Calculated properties

Within HSE06, Cl on O's site next to interstitial O in monoclinic ZrO2 (space group P21/c) (charge -2, spin 1/2, on the O site with 3 Zr at a mean 2.09 Å, about C1 symmetry, nucleus: O with 3 Zr at 2.10 to 2.19 Å and 1 O at 2.37 Å, part of the defect, 3.4 Å from the atom with the most spin) is found to have an isotropic hyperfine interaction with the oxygen-17 nucleus of -3.29 MHz, an electron–nuclear dipolar coupling constant T for ¹⁷O (A∥ = A_iso + 2T) of -0.88 MHz, a ¹⁷O quadrupole coupling constant of -1.78 MHz, an electric field gradient asymmetry parameter of 0.36, an atomic spin population (Voronoi partitioning) of 0.009 electrons and an atomic p spin population ρ_p (PAW sphere) of 0.003 electrons.

Within rev-vdW-DF2, an ordered monolayer of the amine C6H7N (R-NH2 → RNH2*, R = phenyl) on adsorbate-free α-Al2O3(1-102) (2.74 molecules/nm², 2 per cell) is found to have an average number of molecule–surface bonds of 1 per molecule and a mean bond length between adsorbate N and surface Al of 2.03 Å.

an extra Co atom in amorphous LaAlO3 (charge +2, mean over cells) was studied in HSE06 on r2SCAN geometries (remark: not checked against measurements; a learned potential made the glass; a lower path may be missing), where its energy barrier to migrate 10 Å from the most stable site equals 2.61 eV.

Interstitial Ag atom at the Te-core interstitial Frank partial in cadmium(II) telluride (CdTe) (space group #216) (Burgers vector b = 1/3⟨111⟩, dislocation line ∥ ⟨110⟩, stacking fault plane (111), most stable core found, defect spacing along the line 18.5 Å) was studied in HSE06 on r2SCAN geometries (remark: not checked against measurements; includes the potential of a charged line, which depends on the cell), where its core-site defect level (+1/0) above bulk E_v equals 0.96 eV and its core-site defect level (0/-1) above bulk E_v equals 1.03 eV.

Within RPBE//r2SCAN+rVV10, the etch step (*N)2(*NH)SiCl + H2O(g) → (*N)2SiCl(OH)···*NH2 (H2O adding across the Si-N back bond (to *NH)) on Cl/NH-terminated β-Si3N4(0001) (6.0 Cl/nm², 6.0 NH/nm²) (computational cell spanning 1.50 nm² in the surface plane) (remark: r2SCAN+rVV10 missed its lab check on barriers; other bonds change too; the product isn't quite the equation's) is found to have an E_a,rev of 1.59 eV.

An In atom (bonded to 5 O; to 6 O without the defect; 2.30 Å from the defect) at an O vacancy (charge +2; the missing O was bonded to 4 In; nearest metals In at 2.3 Å, In at 2.4 Å, In at 2.4 Å, Zn at 2.8 Å and In at 3.3 Å) in amorphous phase of In-Ga-Zn-O with 1:1:2 cation stoichiometry was studied in r²SCAN (remark: not checked against measurements; a learned potential made the glass; includes a lasting rearrangement of the glass; without the cell's charged background, about 0.2 eV higher per unit of positive charge; with the core hole its sign may differ), where its initial-state In 1s core-level binding energy shift relative to the In average in the defect-free film equals 0.25 eV and its change in the atom's initial-state In 1s binding energy on introducing the defect equals 0.13 eV.

The V(Si)–Ga(Si) pair in 4H-carborundum (on a hexagonal Si lattice site and a quasi-cubic Si lattice site, respectively, total spin moment 3 μB in the -2 charge state and 2 μB in the -3 charge state) was studied in HSE06 (remark: the spin is unsure; the pair isn't bound at some charges), where its charge-state transition level (3-/2-) referenced to the VBM equals 2.66 eV and its charge-state transition level (3-/2-) under the CBM equals 0.48 eV.

Within HSE06 ΔSCF on r2SCAN geometries, an O atom (neighbours In at 2.10 Å (which has 5 O), In at 2.11 Å (6 O), In at 2.19 Å (6 O); 2.38 Å from the defect) at interstitial H (charge -1; as H on metal; nearest metals In at 1.8 Å, In at 2.1 Å, In at 2.8 Å, In at 3.1 Å and In at 3.2 Å) in amorphous In-Zn mixed oxide with a molar In-to-Zn ratio of 5:1 (remark: not checked against measurements; a learned potential made the glass; usually not the lowest form at this charge; without the cell's charged background, about 0.2 eV higher per unit of positive charge) is found to have an O 1s binding energy relative to the average for oxygen in the defect-free film of -1.03 eV.